DFT results

Li2NbOsO6 [R3] was studied in DFT-LDA, where its electronic DOS in a window of about ±0.2 eV centered on the Fermi energy equals 0.582 states/eV per atom. MgLaTl [P-62m, No. 189] (+1.6% strain along the [11-20] axis, no transverse cell relaxation) was studied in DFT (PBEsol) (remark: doubtful), where its electronic DOS in a window of about ±0.2 eV centered on the Fermi energy equals 0.273 states/eV per atom. Ta2NbWMo2 [Cmm2] (-0.5% biaxial strain in the (100) plane) was studied in DFT (PBEsol), where its electronic DOS in a window of about ±0.2 eV centered on the Fermi energy equals 0.656 states/eV per atom, its strain energy per atom equals 1.076 meV atom⁻¹ and its average in-plane normal stress (+ tensile, − compressive) equals -2.083 GPa. Within LAK, HfV2C2Si [P3m1, No. 156] ((0001) in-plane biaxial strain of -3.6%) is found to have an electronic DOS in a window of about ±0.2 eV centered on the Fermi energy of 0.728 states/eV per atom.